DFT results

Calculations on (CH3)3CNH2 adsorbed on Mo(110) precovered with 8.0 Cl per nm² (1.12 nm² cell) with rev-vdW-DF2 (remark: this method missed its lab check on clean surfaces; the layer rearranges into a higher form than its reference, and a lower one may exist) yield an adsorption energy ΔE_ads (exothermic negative) of -0.37 eV and a change in adsorption energy relative to the clean surface (positive = weaker binding) of 0.97 eV.